r²SCAN0 predicts that ScMoO4 [P2/c] has a magnetic moment of 0.00 μB per atom.

r²SCAN+rVV10 gives Ag2CdZn3Ga2S8 [P1, #1] a magnetic moment of 0.00 μB per atom.

HSE gives K2PdC2 (potassium palladium carbide) [P-3m1, #164] a magnetic moment of 0.00 μB per atom.

r²SCAN+U gives β-VTeO4 (remark: the magnetic order is undecided) a magnetic moment of 0.17 μB per atom.

r²SCAN predicts that Ag6CuF12 (silver copper fluoride) [R-3, #148] (remark: the magnetic order is undecided) has a magnetic moment of 0.05 μB per atom.

HSE predicts that LiScS2 (lithium scandium sulfide) [R-3m, #166] has a magnetic moment of 0.00 μB per atom.

r²SCAN+U predicts that PbCr2SeO8 [Cmmm, #65] has a magnetic moment of 0.00 μB per atom.

r²SCAN predicts that Sr2CaUO6 (strontium calcium uranium oxide) [P21/c, #14] has a magnetic moment of 0.00 μB per atom.

r²SCAN gives intermetallic YPd7Cu5 [Imm2, #44] a magnetic moment of 0.00 μB per atom.

r²SCAN predicts that Y3In5O12 [Ia-3d] has a magnetic moment of 0.00 μB per atom.

r²SCAN+rVV10 predicts that intermetallic HoMgIn [P-62m, #189] (remark: 4f moments left out) has a magnetic moment of 0.00 μB per atom.

r²SCAN gives NiPt3Si4 (nickel platinum silicide) [P21/m, #11] a magnetic moment of 0.00 μB per atom.